Simulation summary

GGA-PBEsol predicts that a (1 0 0)-oriented MgPdGa surface (Pnma) (11.6 Å slab) has a work function φ of 3.80 eV.